Calculated properties

| Formula | Symmetry | Case | Functional | Remark | Result |
|---|---|---|---|---|---|
| AgIn₄AlSe₈ | P4̄2m, no. 111 | - | SevenNet-l3i5 (machine-learned potential) | - | bulk modulus K 24 GPa |
| MoAu | Cmme, no. 67 | - | vdW-DF3-opt1 | - | heat of formation 0.15 eV per atom |
| HfPd₅Zn | P4/mmm, no. 123 | - | LDA (VWN) | - | N(E) within ~0.2 eV of EF 0.540 states/eV per atom |
| Ti2Pt | I4/mmm | - | DFT (r2SCAN) | - | average volume per atom 15.9 Å³ per atom |
| NbRuIrCo | Pmmm, no. 47 | - | hybrid DFT (HSE06) | - | average volume per atom 13.5 Å³ per atom |
| Hf₂CrMn₃ | R3̄m, no. 166 | +1.5% strain applied along the [11̄00] axis | DFT (r2SCAN) | doubtful | softest optical mode frequency at q = 0 (negative if unstable) 133.6 cm^-1 |
| NaAgZnSiTe₄ | I4̄, no. 82 | - | DFT (r2SCAN) | - | average volume per atom 31.4 Å³ per atom |
| NiBi2 | C2/m | at 1 GPa | SG4 | - | theoretical bandgap energy 0.00 eV |